crystal  case  theory  remark  result
near-interface Fe_Ga in an a-HfO$_2$/a-InGaZnO$_4$ stack  2.9 Å into the a-InGaZnO$_4$ from interface 1  HISS  one site in one model; shallow levels aren't counted  equilibrium charge state for E$_F$ = E$_{VBM}$ of a-InGaZnO$_4$ 1 e; q(E$_F$ = E$_{CBM}$), a-InGaZnO$_4$ 0.00 e
interstitial O near the interface of amorphous SiO2 on amorphous InGaZnO4  5.1 Å into the amorphous InGaZnO4 from interface 1, bonded to 1 O at charge +2, bonded to 1 Ga + 1 In + 1 Zn at charge 0  HISS  one site in one model; shallow levels aren't counted; includes a wider rearrangement of the stack; the defect moves or rebonds away from this site; its depth differs with its charge  equilibrium charge state for E$_F$ = E$_{VBM}$ of a-InGaZnO$_4$ 2 e; q(E$_F$ = E$_{CBM}$), a-InGaZnO$_4$ 0.00 e
O vacancy with extra NH, near the a-Al$_2$O$_3$/a-InGaZnO$_4$ interface  0.4 Å into the a-Al$_2$O$_3$ from interface 2  HSE  one site in one model; shallow levels aren't counted; the passivant doesn't stay bonded at the defect; includes a wider rearrangement of the stack; a more oxidized form may be more stable; a charge that is stable in HSE06 wasn't tried in r2SCAN  equilibrium charge state for E$_F$ = E$_{VBM}$ of a-InGaZnO$_4$ 6 e